Calculated properties

1. single Rh adatom on the Rh_0.75Pb_0.25 surface alloy on Rh(111) (alloyed in the top layer only): RPBE (remark: the same calculation in r2SCAN+rVV10 missed its lab check on metal adatoms; the added element's arrangement is assumed) E_ad, free-atom reference (negative for exothermic adsorption) -3.547 eV
2. wurtzite aluminum nitride in P6₃mc, Mg interstitial defect, charge state +2, free-carrier scattering neglected, defect concentration 1 × 10²⁰ cm⁻³: PBEsol (partly with r2SCAN force constants) + T-matrix and Boltzmann transport (remark: the same calculation in r2SCAN missed its lab check on dopants that give free carriers; the defect's scattering is probably a little low) lattice thermal conductivity perpendicular to the c axis at 300 K 171 W/(m K), phonon thermal conductivity parallel to the c-axis at T = 300 K 149 W/(m K)
3. zincite (zinc oxide), Zn vacancy defect, charge 0, spin 1, about Cs symmetry, nucleus: O with 4 Zn at 1.95 to 1.99 Å, 3.02 Å from the atom with the most spin, mean of 2 alike: DD-PBE0 on HSE06 geometries ¹⁷O A_iso -1.87 MHz, axial component of the ¹⁷O hyperfine tensor, (A∥ − A_iso)/2 -3.17 MHz, oxygen-17 quadrupole coupling constant (QCC) -0.67 MHz, integrated spin magnetization in the atom's Voronoi volume 0.034 electrons
4. a-InGaZnO₄ obtained at a quenching rate of 270 K ps⁻¹, In atom (bonded to 6 O; 3.66 Å from the defect) at interstitial H (charge -1; as H on metal; nearest metals Zn at 1.7 Å, In at 1.9 Å, Zn at 2.6 Å, Ga at 2.8 Å and Ga at 3.0 Å): LAK on r2SCAN geometries (remark: such values missed their lab check, which had only other elements; a learned potential made the glass; usually not the lowest form at this charge) ¹¹⁵In NQCC (C_Q) 165 MHz
5. bare (110) face of tungsten, reaction Ru(EtCp)(NC4H4) → Ru(EtCp)* + NC4H4* (Ru(EtCp)(NC4H4) = (ethylcyclopentadienyl)(pyrrolyl)ruthenium), A = 1.13 nm² per cell: optB88-vdW//r2SCAN+rVV10 (remark: not checked against measurements) ΔE_rxn (separated reactants → adsorbed products, surface annealed) -4.54 eV
6. reaction Sc(Me-amd)Cp2(g) + 4 [Al(CH3)2Cl]2(g) → Al3Sc(s) + AlCp(g) + 4 Al(CH3)Cl2(g) + 17/5 CpH(g) + CH3NCCH2(g) + HCN(g) + 59/5 H2(g), Me-amd: N,N'-dimethylacetamidinate: r2SCAN+rVV10//rev-vdW-DF2 (remark: this method missed its lab check, putting depositions too far uphill) reaction energy from total electronic energies 21.52 eV, Gibbs free energy of reaction at 200 °C and 1 bar partial pressure of each gas 8.98 eV, Gibbs free energy of reaction at 300 °C and 1 bar partial pressure of each gas 6.87 eV, Gibbs free energy of reaction at 400 °C and 1 bar partial pressure of each gas 4.77 eV
7. monoclinic zirconium dioxide, substitutional C impurity at the O site complexed with a H interstitial defect, charge 0, spin 1/2, on the O site with 3 Zr at a mean 2.09 Å, about C1 symmetry, nucleus: Zr with 6 O at 2.10 to 2.24 Å, 1 C at 2.21 Å and 1 H at 2.25 Å, 2.21 Å from the atom with the most spin: hybrid DFT (HSE06) (remark: this charge is never the stable one; the isotropic part is numerically unsure by about 3 MHz; the isotropic part lacks core polarization) isotropic hyperfine parameter a for zirconium-91 -22.0 MHz
8. gas-phase reaction Ni(MeCp)2 + H2 → Ni(MeCp)H + MeCpH: CCSD(T)//PBE0-D3(BJ) (remark: not checked against measurements; the saddle lies below the separated products; the program warned about an electronic state; oxidative addition wasn't searched) single-step enthalpy barrier at 298 K from separated reactants 177.2 kJ/mol
9. TiO₂:Mg,Ta (rutile, 2 Mg_Ti + 4 Ta_Ti in 12 f.u.), lowest arrangement found, stress-free, space group Cmmm, the ideal rutile cell's axes a ≤ b: DFT (PBEsol) (remark: the same calculation in PBEsol on the r2SCAN+rVV10 structure missed its lab check) clamped-ion permittivity ε_∞,a 6.09, high-frequency relative permittivity ε_∞ in the b direction 6.09, ε_∞ (E ∥ c) 6.68
10. a 3-atom Ag cluster on Cu(111), unreacted with the surface: RPBE (remark: the same calculation in r2SCAN+rVV10 missed its lab check) energy of the heaped or upright form less the flat-lying form 0.50 eV
11. Ru₂Al₃ in I4/mmm, one O atom captured by the Ru monovacancy, O coordinated by 5 Al, vacancy formation energy included, O from H₂O releasing H₂, removed Ru referenced to elemental Ru: RPBE on rescaled r2SCAN geometries (remark: not checked against measurements) dissolution energy neglecting zero-point vibrations 1.48 eV, solution energy including r2SCAN zero-point energy 1.26 eV
12. Zr-doped layered hexagonal AlN with charge-compensating cation vacancies (Zr on 12.5%, vacancies on 4.17% of cation sites), layers held flat, relaxed lattice parameters and positions (zero stress), one Al₄₀Zr₆N₄₈ SQS, no configurational averaging: DFT (PBEsol) (remark: not checked against measurements) energy difference from the wurtzite phase, E − E_wurtzite 111.6 meV per formula unit
13. oxygen vacancy in amorphous indium–gallium–zinc oxide (In:Ga:Zn atomic ratio 1:4:1): HISS (remark: a learned potential made the glass; not checked against measurements) inter-sample standard deviation of the +2/0 thermodynamic charge transition level, between the lowest-energy sites of each charge state 0.18 eV
14. anatase TiO2 with 2 Er for Ti and 1 O vacancy in 12 formula units, lowest arrangement found, stress-free: r2SCAN+rVV10 (remark: this method missed its lab check; the rutile cell can't hold a distortion that may lower it; these methods wrongly put other TiO2 phases below rutile) total energy with respect to the rutile phase -17.3 meV per formula unit
15. gas-phase reaction Hf(NMe2)3 → Hf(NMe2)2 + NMe2: ωB97M-V//PBE0-D3(BJ) (remark: not checked against measurements) bond dissociation enthalpy at 298 K 347.0 kJ/mol, ΔG (298 K, 1 bar) 295 kJ/mol, ΔG (500 K, 1 bar) 258 kJ/mol, ΔG (700 K, 1 bar) 222 kJ/mol
16. bare (0001)-oriented Ru, band of the C-H stretch of CH3 bonded to N (the 3rd highest in wavenumber of 5 such; one mode per cell) at the reacting site after the step Hf(NMe2)4 → Hf(NMe2)3* + NMe2*, in-plane cell area of 1.0 nm²: rev-vdW-DF2 (remark: the product may have lower forms) ⟨d⟩ of the stretching bonds 1.113 Å